Simulation summary

[r2SCAN+rVV10] HfZrTa2S8 in P2/m: density of states within about 0.4 eV of the Fermi level = 0.313 states/eV per atom
[GGA-PBE] ordered Ge0.5Si0.5O2 in Cmmm, (100) biaxial strain, ε = +1%: longest distance from O to its first shell of neighbours = 1.978 Å, strain normal to the (100) plane = -0.345 %
[GGA-PBEsol] CdMnSe2 in Cm (remark: doubtful): hole mass (harmonic mean over directions) = 0.979 m_e
[LDA+SOC] SeSn6Te5 in Amm2: density of states within about 0.4 eV of the Fermi level = 0.141 states/eV per atom